First-principles data

crystal	space group	functional	remark	energy of mixing from Rb2TeBr6 and Rb2TeCl6 in the I4/m structure [meV/atom]
monoclinic Rb₂TeBr₃Cl₃	Cm	r²SCAN+D3(BJ)-ATM	doubtful: it includes the strain energy of another functional's geometry	5.323